With GGA-PBEsol, we obtain for KAgF5(100) surface [C2/m, no. 12] (8.5 Å thick layer) an electronic density of states near the Fermi level (within about 0.2 eV) of 0.073 states/eV per atom.
Calculations on HfGe [Fm-3m, no. 225] with HSE06 hybrid DFT yield an electronic density of states near the Fermi level (within about 0.2 eV) of 0.192 states/eV per atom and an average Fermi velocity of 6.550 10⁵ m/s.